First-principles data

Within HISS, a niobium-on-aluminum substitution (site 3 of 3) in Al4CO4 (aluminum tetraoxycarbide) (Cmc2_1) (Nb doping level: 12.5%) (remark: doubtful: differences from other cells or methods may come from unequal k-meshes, smearings or other settings) is found to have a largest single-site spin moment (m_max) of 0.943 μ_B. Within BEEF-vdW, Ag2In4BiSbTe4 (C222) is found to have a ΘD (elastic) of 150.2 K. Within DFT (r2SCAN), YScPt2Ag2 (Pm) is found to have a theoretical electronic band gap of 0.00 eV. InAu2Sb (100) (Pmmn) (4.4 Å thick) was studied in DFT-PBEsol, where its density of electronic states g(E) within roughly 0.2 eV on either side of the Fermi level equals 0.759 states/eV per atom. Neutral hydrogen in an interstitial position in Zr6B2CS3 (P-1) (pure-element reservoirs, 36-atom supercell) was studied in SevenNet-l3i5 (machine-learned potential), where its formation energy E_f equals 0.12 eV. Within SCAN, NiAs-type aluminum arsenide is found to have a density of electronic states g(E) within roughly 0.4 eV on either side of the Fermi level of 0.191 states/eV per atom. WMo4Ge10 (001) (Fmmm) (11.7 Å thick) was studied in SevenNet-l3i5 (machine-learned potential), where its surface energy per unit area equals 1.17 J/m^2. Within DFT (r2SCAN), a titanium-on-indium substitution in Bi2Te3-type indium(III) telluride (substitution level 1/14) (remark: doubtful: it includes the strain energy of another functional's geometry) is found to have a substitution energy of -1.25 eV. A niobium-on-tungsten substitution in W2B (ditungsten boride) (I4/mcm) (substitution level 1/16) was studied in hybrid DFT (HSE06), where its density of electronic states g(E) within roughly 0.4 eV on either side of the Fermi level equals 0.406 states/eV per atom. Within r2SCAN+SOC, the (100) surface of LaCu2GaGe (P4/nmm) (6.3 Å film) (remark: doubtful) is found to have a density of electronic states g(E) within roughly 0.2 eV on either side of the Fermi level of 0.571 states/eV per atom. Within DFT-PBEsol, La2Ni2Ag (101) (P4/mbm) (11.8 Å thick) is found to have a workfunction of 2.85 eV. Within DFT (r2SCAN), SrAgCrTe3 (010) (P2_1/m) (8.4 Å thick) is found to have a mean nearest-neighbour distance of 2.774 Å, a film thickness (nucleus to nucleus) of 7.914 Å and a minimum distance between any two atoms of 2.612 Å.